Calculated properties

When H loss from cyclo[C(CH)CHCHCHCH]* to the surface, giving cyclo[C(C)CHCHCHCH]* + H*, on Ru(0001) is calculated with harmonic transition-state theory on RPBE//rev-vdW-DF2, the decadic logarithm of the forward rate coefficient in s⁻¹ at 200 °C is 9.9, the decadic logarithm of the forward rate coefficient in s⁻¹ at 300 °C is 10.5, the decadic logarithm of the forward rate coefficient in s⁻¹ at 400 °C is 10.9 and the lg(k_rev/s⁻¹) at 300 °C, site-normalised, unit coverages is 7.8. We ran r²SCAN on a Li interstitial defect in α-Ge (using measured cell parameters, net charge +1) and found that its average Bader charge of 4 Ge atoms 2.5 Å from the defect center is -0.14 e, its average Bader charge of 2 Ge atoms 2.8 Å from the defect center is -0.07 e, its average Bader charge of 4 Ge atoms 2.9 Å from the defect center is -0.06 e and its average Bader charge of 5 Ge atoms 4.7 Å from the defect center is 0.01 e. We ran r2SCAN-D4/SMD//B3LYP-D4 with no outer waters on the aqueous conversion of [Zn(SO3)(H2O)5] (octahedral, singlet, ligand bound by 1 O) to [Zn(SO3)(H2O)3] (square pyramidal, singlet, ligand bound by 2 O) (balanced by liquid water; ligand, in any protonation state: sulfite) (remark: not checked against measurements) and found that its Gibbs energy change under standard-state conditions at 25 °C is 13.3 kJ mol⁻¹. We ran r2SCAN+rVV10//rev-vdW-DF2 on the reaction Ru(Me-amd)2(CO)* → Ru(Me-amd)(CO)* + Me-amd* on Al-terminated RuAl(100) (Me-amd: N,N'-dimethylacetamidinate) (remark: the same calculation in rev-vdW-DF2 missed its lab check; the barrier may be too low, as DFT didn't follow the whole path) and found that its energy barrier for the surface reaction from the adsorbed initial state is 0.56 eV. When a nitrogen–gallium divacancy in wurtzite GaN (charge +1, spin 1/2, about C1 symmetry, nucleus: N with 4 Ga at 1.94 to 1.96 Å, 2.98 Å from the atom with the most spin) is calculated with r2SCAN on HSE06 geometries (remark: in a test radical the isotropic part was over 25% off the all-electron value), the a_iso(¹⁴N) is 4.79 MHz and the axial part b of the ¹⁴N hyperfine interaction (A∥ = a_iso + 2b) is 2.14 MHz. When the gas-phase dissociative electron attachment e⁻ + WEtF5 → WF5 + C2H5⁻ is calculated with B2GP-PLYP-D3(BJ)//ωB97X-D3(BJ) (remark: not checked against measurements), the thermodynamic threshold (T = 0 K) is 2.32 eV. We ran RPBE//r2SCAN+rVV10 on the etch step (*O)2Si(OH)2 + HI(g) → (*O)2SiI(OH) + H2O(g) (HI replacing OH) on silanol-terminated alpha-quartz SiO₂ (0001) surface, 9.7 OH nm⁻², all geminal (surface area of 1.44 nm² per cell) (remark: r2SCAN+rVV10 missed its lab check on barriers; a higher saddle may lie on the way; the saddle covers only a later part of the step) and found that its reaction barrier with respect to the adsorbed reactant is 1.37 eV, its transition state energy with respect to the separated reactants is 1.49 eV and its largest cumulative energy rise from any state to a later one on the reaction and desorption pathway is 1.49 eV. When gaseous CH3Cl⁺ (doublet, cation of: chloromethane) is calculated with ωB97X-D3(BJ), the shortest C–H bond length (central atom to ligand) is 1.091 Å, the largest C–H separation between centre and ligand is 1.118 Å, the carbon–chlorine distance is 1.731 Å, the narrowest Cl–C–H angle is 102 °, the largest ∠Cl–C–H is 110 ° and the smallest H–C–H bond angle is 108 °.